First-principles data

Formula  Symmetry  Theory  Formation energy per atom [eV atom⁻¹]
monoclinic ZnTiNb$_2$O$_8$  No. 3  DFT (r2SCAN)  -2.80
TmMnGe  P-62m  DFT (r2SCAN)  -0.70
hexagonal Au$_2$InGa$_2$  No. 194  DFT (r2SCAN)  -0.27
C2H8BiGeNS4  P21  r2SCAN+rVV10  -0.31
monoclinic Ba$_2$GaAl$_2$  No. 12  DFT (r2SCAN)  -0.32
orthorhombic Ti$_3$NiIr$_2$In$_2$Al  No. 38  DFT (r2SCAN)  -0.67
monoclinic Ti$_5$Nb$_2$Mo$_5$  No. 12  DFT (r2SCAN)  -0.10
orthorhombic SrY$_4$Te$_6$  No. 63  r2SCAN+rVV10  -1.71